Q: What does rev-vdW-DF2 with HSE06 band edges give for Si(i) in GaN (μi = μi(pure element) for every species) (remark: a lower state may be missing; not checked against measurements)?
A: The ΔHf (EF = E_VBM + Eg/2) is 5.30 eV and the most stable charge state with the Fermi level at midgap is 2 e.

Q: What does rev-vdW-DF2 with HSE06 band edges give for As(Ga) in GaSb (μi = μi(pure element) for every species) (remark: an unsure finite-size correction; not checked against measurements)?
A: The ΔHf (EF = E_VBM + Eg/2) is 1.53 eV and the most stable charge state with the Fermi level at midgap is 0.00 e.

Task: estimate the rev-vdW-DF2 with HSE06 band edges result for Cu(Hf) in monoclinic HfO2 (No. 14) (μi = μi(pure element) for every species) (remark: not checked against measurements).
Answer: ΔHf (EF = E_VBM + Eg/2) 9.27 eV and most stable charge state with the Fermi level at midgap -2 e

Task: estimate the rev-vdW-DF2 with HSE06 band edges result for Al(Zr) in m-ZrO2 (μi = μi(pure element) for every species) (remark: not checked against measurements).
Answer: ΔHf (EF = E_VBM + Eg/2) 3.33 eV and most stable charge state with the Fermi level at midgap -1 e

Q: What does r2SCAN with HSE06 band edges give for La(Si) in 4H-SiC (Wyckoff 2a site with 4 C neighbours, mean distance 1.88 Å, chemical potentials set to the elemental phases) (remark: not converged with the cell's size; not checked against measurements)?
A: The ΔHf (EF = E_VBM + Eg/2) is 5.60 eV and the most stable charge state with the Fermi level at midgap is -1 e.

Task: estimate the HSE06 result for B(Si) in β-Si3N4 (No. 176) (μi = μi(pure element) for every species) (remark: not checked against measurements).
Answer: ΔHf (EF = E_VBM + Eg/2) 1.09 eV, most stable charge state with the Fermi level at midgap -1 e, E_form at the VBM (q = 0) 3.17 eV and E_form at the VBM (q = -1) 3.97 eV

Q: What does r2SCAN+rVV10 with HSE06 band edges give for Ge(Sb) in AlSb (μi = μi(pure element) for every species) (remark: not checked against measurements)?
A: The ΔHf (EF = E_VBM + Eg/2) is 0.57 eV and the most stable charge state with the Fermi level at midgap is -1 e.

Q: What does HSE06 give for Ni(In) in InP (μi = μi(pure element) for every species) (remark: a hybrid suits this metal reservoir poorly; not checked against measurements)?
A: The ΔHf (EF = E_VBM + Eg/2) is 1.13 eV, the most stable charge state with the Fermi level at midgap is -1 e, the E_form at the VBM (q = 0) is 1.50 eV and the E_form at the VBM (q = -1) is 1.84 eV.

Task: estimate the r2SCAN+rVV10 with HSE06 band edges result for Zn(i) in alpha-GeTe (No. 160) (μi = μi(pure element) for every species) (remark: a lower state may be missing; not checked against measurements).
Answer: ΔHf (EF = E_VBM + Eg/2) 1.42 eV and most stable charge state with the Fermi level at midgap 2 e

Q: What does r2SCAN with HSE06 band edges give for Pd(i) in zincblende GeSi (μi = μi(pure element) for every species) (remark: a lower state may be missing; not checked against measurements)?
A: The ΔHf (EF = E_VBM + Eg/2) is 0.95 eV and the most stable charge state with the Fermi level at midgap is 0.00 e.